Computed values

Calculations on the MnCo₂(001) surface (space group Cmcm) (5.8 Å film) with r²SCAN yield a density of states within about 0.2 eV of the Fermi level of 0.671 states/eV per atom, a spin polarisation near the Fermi level of -54.36 % and a largest spin moment on one atom of 3.641 μB.
With HSE, we obtain for the (110) surface of MgRuIrGe (space group F-43m) (8.5 Å film) a density of states within about 0.2 eV of the Fermi level of 0.314 states/eV per atom.
With HSE, we obtain for the PtPdZn₄(100) surface (space group C2/m) (4.1 Å film) a density of states within about 0.2 eV of the Fermi level of 0.321 states/eV per atom.
With r2SCAN+SOC, we obtain for the Pt₄AuSn(001) surface (space group P2₁/m) (13.8 Å film) a density of states within about 0.2 eV of the Fermi level of 0.650 states/eV per atom.
Calculations on the ScGeO(100) surface (space group P4/nmm) (3.7 Å film) with vdW-DF-C09 (remark: doubtful) yield a density of states within about 0.2 eV of the Fermi level of 0.490 states/eV per atom.
Calculations on a thin film exposing the (100) face of TaNb₂W₂Mo (about 10 Å thick (on the ordered crystal's own axes)) with HSE yield a density of states within about 0.2 eV of the Fermi level of 0.915 states/eV per atom.
With r²SCAN, we obtain for the (100) surface of Y5AuSe4 (space group I4/m) (18.1 Å film) a density of states within about 0.2 eV of the Fermi level of 0.435 states/eV per atom.
Calculations on the HfPt₇(100) surface (space group I4/mmm) (3.9 Å film) with HSE yield a density of states within about 0.2 eV of the Fermi level of 0.604 states/eV per atom.